Calculated properties

- Fe₆Ge₂Si in #189: PBEsol+DMFT at 600 K with a fixed double counting, paramagnetic gap in the paramagnetic DMFT spectral function 0.0 eV, correlation-induced mass enhancement calculated with DMFT 3.81, γ_DMFT per f.u. 299.0 mJ/(mol K²), largest instantaneous local magnetic moment along one axis from DMFT 2.33 μ_B, largest long-lived local moment along one axis in paramagnetic DMFT 1.86 μ_B
- ZnMgSi₂P₄ in #82: a photovoltaic cell's simulation (drift-diffusion, with HSE06's gap and AMSET on r2SCAN's bands) monochromatic cell efficiency η at 405 nm 43.8 %, fill factor (FF) under a 405 nm laser 88 %, zero-bias spectral responsivity (SR) at a laser wavelength of 405 nm 316 mA/W, open-circuit voltage under 405 nm laser illumination 1.58 V
- Pt₂Rh₇ in #162: r2SCAN magnetic moment per atom 0.00 μB per atom
- Fe13Co2 in C2/m: r2SCAN ρ 8.07 g/cm3, ΔE vs. competing phases 7 meV/atom, crystal binding energy relative to isolated atoms 4.74 eV atom⁻¹, D(EF) 0.67 per eV per atom
- GaFeMn in #194: r2SCAN ρ 7.50 g/cm3, ΔE vs. competing phases 72 meV/atom, crystal binding energy relative to isolated atoms 3.68 eV atom⁻¹, D(EF) 0.22 per eV per atom
- (1 2 0)-oriented AuK₃Ge₄ surface in #59: r2SCAN (remark: perhaps lowered by a distortion) surface energy 0.32 J/m2
- Mo₂MgO₄ in #227, u: 4.0, double counting: following, bands: pbesol, kelvin: 600: PBEsol+DMFT at 600 K with U = 4 eV proportion of states on the magnetic ions at the poorer edge of the DMFT band gap, defined as 0 if the gap is absent or set by a broad band 84 %
- ZnFeMn₆N₂ in #123: PBEsol+DMFT at 600 K with a fixed double counting, paramagnetic gap in the paramagnetic DMFT spectral function 0.0 eV, largest instantaneous local magnetic moment along one axis from DMFT 3.93 μ_B, largest long-lived local moment along one axis in paramagnetic DMFT 3.81 μ_B
- (0 1 1)-oriented PdSrLi₃ surface in #11: r2SCAN surface energy 0.47 J/m2
- Ni₃Li₂F₈ in #212: r2SCAN+U modulus of rigidity (G) 24 GPa, modulus of elasticity in tension 62 GPa
- Ir₂CrTiB₂ in #189: r2SCAN mean atomic volume 11.3 Å³ per atom
- Ca₂Cs₂TeO₆ in #148: diffusion Monte Carlo on cohesion (with LDA's fixed nodes) cohesive energy E_coh from diffusion quantum Monte Carlo 4.26 eV atom⁻¹